Computed values

low-density amorphous SiO$_{2}$, one Cl2 molecule by PBE0-D3(BJ) on r²SCAN+rVV10 geometries (remark: not checked against measurements; the glass is a bond-switching model) → permeation energy barrier ΔE$_{perm}$ (top of the easiest pathway through the glass, with the free gas as zero), median value for 5 cells -0.09 eV, diffusion energy barrier ΔE$_{diff}$ (top of the easiest pathway through the glass, with the lowest-energy site as zero), median value for 5 cells 0.41 eV
an NbOI2-type monolayer of NbOBr2, at +4% strain along the metal-oxygen chain axis with the other axis held, in a form with the cell's two metals shifted opposite ways, on the polar form's lattice by r²SCAN (remark: not checked against measurements) → total energy minus that of the polar form 26.60 meV per 8-atom cell
atomic Si adsorbed on Si-terminated Mo$_{3}$Si(110), in-plane cell area 1.35 nm² by RPBE//rev-vdW-DF2 (remark: not checked against measurements; at best metastable in rev-vdW-DF2) → average formation energy per adsorbate at a coverage of 20.7 nm⁻², relative to gas-phase SiH$_{4}$ and H$_{2}$ 0.19 eV
gas-phase dissociative electron attachment e⁻ + GeH3(NMe2) → GeH3⁻ + NMe2 by PBE0-D3(BJ)//ωB97X-D3(BJ) (remark: not checked against measurements) → thermodynamic threshold energy at 0 K 1.30 eV
dissociation of adsorbed SiCl$_{3}$I into SiCl$_{2}$I* and Cl* on Si-terminated NiSi$_{2}$(111) by rev-vdW-DF2 (remark: this method missed its lab check) → forward activation barrier from the adsorbed reactant 0.93 eV, saddle-point energy with respect to the gaseous reactant 0.43 eV
gaseous WOF2 by PBE0-D3(BJ) → W-L bond length (L = F donor atom, central W) 1.832 Å, W-L bond length (L = O donor atom, central W) 1.666 Å, central-atom W partial charge, IAO scheme 1.43 e, Bader charge on the central W 2.17 e
gas-phase DI channel e⁻ + SiF$_{3}$(O$_{2}$CH) → 2e⁻ + SiF$_{2}$(O$_{2}$CH)⁺ + F by r²SCAN-D4//ωB97X-D3(BJ) (remark: not checked against measurements) → thermodynamic threshold energy at 0 K 14.00 eV
Si at the Σ13 (431)[-111] symmetric tilt grain boundary in bcc Mo, substituting for Mo, 3.95 solute atoms per nm² by r²SCAN → nearest-neighbour Si–Mo spacing (minimum) 2.43 Å, nearest-neighbor Si-Si distance (shortest) 2.73 Å, Bader partial charge on the Si solute -0.53 e, change in grain boundary normal expansion with respect to the clean boundary -0.17 Å
short-circuited capacitor of tetragonal P4mm KNbO$_{3}$(001) with TiC(001) electrodes, 17 cation planes thick, ending in NbO2, rock-salt TiC strained to fit the film, abrupt single-domain model by HSE06 band edges on the r²SCAN+rVV10 line-up (remark: this method missed its lab check; the electrode is strained by up to 8.1%; sensitive to the k-mesh; carriers spilled into the film in r2SCAN+rVV10, so barriers and fields reflect a pinned band edge, not the interface) → electron Schottky barrier height with polarization pointing away from the interface 0.11 eV, electron Schottky barrier height with polarization pointing toward the interface -0.21 eV, p-type SBH (polarization away from the interface) 2.80 eV, hole SBH at the interface on the head side of the polarization vector 3.12 eV
RP-type layered perovskite Sr$_{3}$Zr$_{2}$O$_{7}$, (001) film at 0% biaxial strain, space group Cmc21, the ideal Ruddlesden-Popper cell's axes a ≤ b by r²SCAN+rVV10 (remark: not checked against measurements) → average polar displacement of Zr along a 0.016 Å, average polar shift of Zr in the b direction 0.016 Å, average Zr polar off-centering along c 0.000 Å, ionic polarisation using formal charges 5.5 μC cm⁻²
a shorted capacitor of tetragonal (P4mm) BaTiO3 (001) between TiN(001) electrodes, 17 cation planes thick, ending in TiO2, rock-salt TiN strained to fit the film, abrupt single-domain model by PBEsol with a finer k-mesh on r²SCAN+rVV10 geometries (remark: the same calculation in HSE06 missed its lab check; the electrode is strained by up to 6.1%; carriers spilled into the film in r2SCAN+rVV10, so barriers and fields reflect a pinned band edge, not the interface) → electron Schottky barrier height with polarization pointing away from the interface -0.02 eV, electron Schottky barrier height with polarization pointing toward the interface -0.23 eV, p-type SBH (polarization away from the interface) 1.83 eV, hole SBH at the interface on the head side of the polarization vector 2.05 eV
gas-phase reaction NbCl4Br → NbCl4 + Br by PBE0-D3(BJ) → length of the Nb-Br bond to the dissociating ligand before dissociation 2.413 Å, total bond order to the leaving ligand (Wiberg-Mayer analysis) 1.10, relaxed stretching force constant of the bond being broken 185 N/m, atoms-in-molecules (AIM) charge on the leaving ligand in the reactant -0.41 e, vertical bond dissociation energy, electronic energy only 342 kJ/mol
decomposition of adsorbed SiH$_{2}$N(C(CH$_{3}$)(NCH$_{3}$))(CH$_{3}$) to adsorbed SiHN(C(CH$_{3}$)(NCH$_{3}$))(CH$_{3}$) and adsorbed H over Ir(111) by harmonic transition-state theory on optB88-vdW//rev-vdW-DF2 (remark: the same calculation in rev-vdW-DF2 missed its lab check on barriers; the saddle is mainly another motion than the bond's breaking) → log10 of the forward rate constant in s⁻¹ at 200 °C 12.6, log10 of the forward rate constant in s⁻¹ at 300 °C 12.6, log10 of the forward rate constant in s⁻¹ at 400 °C 12.7, 300 °C reverse rate constant per site at unit coverages, log10(k/s⁻¹) 4.8
β-Ga$_{2}$O$_{3}$ (C2/m, #12), complex formed by a native oxygen interstitial and a native oxygen interstitial, charge -2, Ci symmetry, local vibrational mode: the only one, mainly a stretch of O-O by RPBE at r²SCAN's lattice (remark: its lab check passed, but had no case like this) → vibrational frequency in the harmonic approximation 983 1/cm
isolated neutral He–He atom pair, lowest state found, V(r)/(Z_1Z_2e²/4πε_0r) by scalar-relativistic r²SCAN (remark: this method missed its lab check on noble gases' repulsion below 80 eV) → screening function of the repulsive pair potential at 1.2 Å 0.0379, screening function of the repulsive pair potential at 1.3 Å 0.0274, screening function of the repulsive pair potential at 1.4 Å 0.0197, screening function of the repulsive pair potential at 1.5 Å 0.0141, screening function of the repulsive pair potential at 1.6 Å 0.0100, screening function of the repulsive pair potential at 1.8 Å 0.00504
N_Rh defect 0.2 Å beneath the Al/Rh-terminated (110) surface of RhAl, structural relaxation displaces nitrogen from the site by r²SCAN+rVV10 on rescaled rev-vdW-DF2 geometries (remark: the same calculation in rev-vdW-DF2 missed its lab check on pure metals; metastable, as the impurity lies lower away from the site) → ΔE for host + NH$_{3}$(g) → host with N in place of one Rh + 3/2 H$_{2}$(g) + Rh(s) 3.23 eV, segregation energy E$_{seg}$ with respect to the same type of site at a depth of 4.3 Å (negative if this site is favoured) -1.19 eV
Si, complex formed by substitutional tin and substitutional indium, charge 0, spin 1/2, about C3v symmetry, nucleus: Si with 4 Si at 2.35 to 2.36 Å, 5.86 Å from the atom with the most spin, mean of 3 alike by HSE06 (remark: the isotropic part lacks core polarization) → isotropic hyperfine interaction with the ²⁹Si nucleus -6.50 MHz, axial spin-dipolar term b of the ²⁹Si A-tensor (A∥ = a$_{iso}$ + 2b) -2.08 MHz
CH$_{2}$C(CH)O(ads) → CH$_{2}$C(C)O(ads) + H(ads) on the Rh(111) surface by harmonic transition-state theory on r²SCAN+rVV10//rev-vdW-DF2 (remark: the same calculation in rev-vdW-DF2 missed its lab check on barriers; the slab's lower magnetic state isn't used) → log10 of the forward rate constant in s⁻¹ at 200 °C 9.2, log10 of the forward rate constant in s⁻¹ at 300 °C 10.0, log10 of the forward rate constant in s⁻¹ at 400 °C 10.6, 300 °C reverse rate constant per site at unit coverages, log10(k/s⁻¹) 7.8
Si$_{36}$N$_{22}$C$_{28}$H$_{54}$ model of a-SiCN:H at 39 at% H, one Ne atom, lowest-energy site in one cell, centered 2.33 Å from the nearest atom of the pristine glass, shortest contact Ne–H 2.34 Å by r²SCAN on r²SCAN+rVV10 geometries (remark: not checked against measurements; the glass is a bond-switching model) → solution energy E$_{sol}$ (gas-phase reference, negative = bound) -0.04 eV
wurtzite ZnO alloyed with Mg at 4.17% of the cation sites, zero external stress, random alloy modelled by one Zn$_{46}$Mg$_{2}$O$_{48}$ SQS by r²SCAN+rVV10 → average AIM (Bader) charge of Zn 1.29 e, average AIM (Bader) charge of Mg 1.74 e, average AIM (Bader) charge of O -1.31 e
OH/H$_{2}$O-terminated GaN(0001) (3:1, one ligand on every top Ga) after HCl adsorption at 1.0 nm⁻², reaction HCl(g) → HCl(surface, split or whole), surface area of 1.05 nm² per cell by r²SCAN+rVV10 (remark: not checked against measurements; the polar slab has an unscreened field; the starting surface has a lower form) → mean energy of reaction for building up this coverage from zero -1.46 eV
bare W(110) slab, reaction AlMe2(OiPr) → AlC4H10O* + CH3* (AlMe2(OiPr) = isopropoxodimethylaluminium) at a full inhibitor layer of aniline (bound by aniline → C6H6N* + ½ H2; 2.0 per nm²), 1.48 nm² periodic slab, gas held at 10 Pa by transition-state theory on r²SCAN+rVV10 (remark: not checked against measurements; a higher saddle may lie on the way; with estimated vibrations) → k$_{B}$ T² d ln k/dT for the reaction from the adsorbed state at 250 °C 0.17 eV, lg(A/s⁻¹) for the forward reaction of the adsorbed reactant, T = 250 °C 13.1, log10 of the forward rate constant from the adsorbed state (s⁻¹) at 250 °C 11.4, common logarithm of the rate coefficient for the reverse process (per second) at 250 °C 10.3, log10 of the one-way (forward) rate per site in s⁻¹ at 250 °C, with no reverse reaction 4.3
the gas-phase dissociative electron attachment e⁻ + GeMe2Et → GeMe2⁻ + C2H5 by r²SCAN-D4//ωB97X-D3(BJ) (remark: not checked against measurements) → thermodynamic threshold energy at 0 K 1.18 eV
zirconium copper silicide (Zr$_{2}$CuSi$_{4}$) (Cmcm, #63), geometry optimized at the r²SCAN level, axis convention c < a < b by LAK → v$_{F}$ (Fermi-surface average) 5.67 ×10⁵ m/s
amorphous phase of In-Ga-Zn-O with 2:3:1 cation stoichiometry, O atom (bonded to 3 Ga; 3.95 Å from the defect) at interstitial H (charge -1; as a hydroxyl; nearest metals Zn at 2.4 Å, In at 2.5 Å, In at 2.5 Å, In at 2.6 Å and In at 2.9 Å) by r²SCAN (remark: such values missed their lab check; a learned potential made the glass; metals trap two of the electrons, and in HSE06 such forms are almost never as stable as charge +1; includes a lasting rearrangement of the glass) → C_Q(¹⁷O) 6.45 MHz, asymmetry parameter η of the electric field gradient tensor 0.19
reaction 7/2 [AlH(CH3)2]2(g) + 1/3 [CuI]3(g) → CuAl2(s) + 4 Al(CH3)3(g) + Al(CH3)2I(g) + 7/2 H2(g) by rev-vdW-DF2 (remark: this method missed its lab check, putting depositions too far uphill) → ΔE$_{el}$ for the reaction 0.79 eV, Gibbs reaction energy at 200 °C, all gases at 1 bar each -2.59 eV, Gibbs reaction energy at 300 °C, all gases at 1 bar each -3.23 eV, Gibbs reaction energy at 400 °C, all gases at 1 bar each -3.88 eV
bare Cu(111) slab, reaction HfCl4 → HfCl3* + Cl* at a full inhibitor layer of benzotriazole (bound by benzotriazole → C6H4N3* + ½ H2; 4.7 per nm²), A = 1.48 nm² per cell by optB88-vdW//r²SCAN+rVV10 (remark: not checked against measurements; from a constrained structure, not a true saddle) → ΔE$_{TS}$ (vs. separated reactants) 2.18 eV, E$_{a}$ from the adsorbed state 2.62 eV, ΔE$_{TS}$, inhibited minus uninhibited surface, each at its best site 2.88 eV
aqueous conversion of [Zn(C2H6O7P2)(H2O)4] (octahedral, singlet, ligand bound by 2 phosphoryl O, protonated at alcohol O and phosphoryl O ×2) to [Zn(C2H6O7P2)(H2O)3] (trigonal bipyramidal, singlet, ligand bound by 2 phosphoryl O, protonated at alcohol O and phosphoryl O ×2), balanced by liquid water; ligand, in any protonation state: 1-hydroxyethane-1,1-diphosphonate by ωB97M-V/SMD//B3LYP-D4 with no outer waters (remark: not checked against measurements) → standard Gibbs energy difference (products − reactants) at 25 °C -2.7 kJ/mol
amorphous In-Zn oxide (In:Zn = 1:1), Zn atom (neighbours O at 1.93, 1.95 and 2.06 Å; H at 1.71 Å; nearest metal Zn at 2.82 Å; 1.71 Å from the defect) at an O vacancy holding two H (charge +1; as two H on metals; the missing O was bonded to 2 In and 1 Zn; nearest metals Zn at 1.8 Å, In at 2.1 Å, In at 2.2 Å, In at 3.2 Å and In at 3.4 Å) by LAK on r²SCAN geometries (remark: a learned potential made the glass; the structure isn't a minimum in HSE06; this form is never the stable one in HSE06) → s-projected atomic spin population (PAW sphere) 0.000 electrons, p-orbital spin population in the atom's PAW sphere 0.021 electrons, on-site d spin population (PAW sphere) 0.048 electrons
OH(ads) on surface-fluorinated monoclinic-phase HfO$_{2}$(-111) with 18.3 F per 100 Å², molecular adsorption, coverage 0.76 nm⁻² by r²SCAN+rVV10 (remark: not checked against measurements; the surface is metastable, as it has a lower form; a bond of the surface opens) → adsorption energy (negative if bound) -0.90 eV
3C-SiC (F-43m), Sr on C's site, with the pure elements as reservoirs by r²SCAN with HSE06 band edges (remark: not converged with the cell's size; not checked against measurements) → formation energy (E$_{F}$ = E$_{g}$/2) 10.27 eV, defect charge state q (E$_{F}$ at midgap) 2 e
orthorhombic YF3 (Pnma), Sn on Y's site by DD-RSH-CAM (remark: this method missed its lab check) → upper limit of the stable charge-state range 1 e